[HISS] Y₃Pt₂Ni(100) surface (space group P2₁/m), 10.9 Å thick: work function Φ = 2.97 eV
[N12] Sc4AgZn2Al (space group R-3m), (10-10) surface, 6.8 Å film: work function Φ = 3.16 eV
[DFT (r2SCAN)] Ir2O2F3 (space group C2/c), (001) surface, 5.4 Å film: work function Φ = 6.59 eV
[HISS] Sc₂MoMn(110) surface (space group P4mm), 6.4 Å thick: work function Φ = 3.54 eV
[hybrid DFT (HSE06)] HfTa2Nb2 (space group R-3m), (10-11) surface, 11.7 Å film: work function Φ = 3.66 eV
[hybrid DFT (HSE06)] CoSeS (space group P3m1), 2D sheet, 3 monolayers (remark: doubtful): work function Φ = 5.97 eV
[DFT (r2SCAN)] Y2AuSi2 (space group P4/mbm), (100) surface, 6.8 Å film: work function Φ = 3.11 eV
[HSEsol] WAg(010) surface (space group Cmme), 8.9 Å thick: work function Φ = 4.70 eV
[DFT-PBEsol] MgTi4N5 (space group Immm), (010) surface, 6.3 Å film: work function Φ = 2.96 eV
[DFT (LDA)] YSc₄(110) surface (space group I4/m), 10.4 Å thick: work function Φ = 3.22 eV
[DFT (r2SCAN)] SrMg₂InGe(100) surface (space group I4mm), 6.8 Å thick: work function Φ = 3.49 eV
[AM05] TaCo(010) surface (space group Cmcm), 4.1 Å thick: work function Φ = 3.38 eV